Crystal; Space group; Case; Method; Remark; ΔE relative to the I-42d configuration [meV atom⁻¹]
AlCuTe2; Pmm2, No. 25; -; r2SCAN meta-GGA; -; 8.029
As2CdSn; Pmm2, No. 25; -; SevenNet-l3i5 (machine-learned potential); -; 7.014
GaLiS2; Pmn21, No. 31; -; DFT (PBEsol); -; 93.82
ZnGeAs2; Aem2; -; PET-OMAD-S (machine-learned potential); -; 21.68
AlLiO2; I-42d, No. 122; I-4 order; MS2; -; 0.000
AgAlSe2; Amm2; -; PET-OMat-S (machine-learned potential); -; 131.7
AlBi2In; Pmn21, No. 31; -; HSE06 hybrid DFT; doubtful: it includes the strain energy of another functional's geometry; 4.794
AlLiSe2; Pmm2, No. 25; -; WC; doubtful: it includes the strain energy of another functional's geometry; 21.81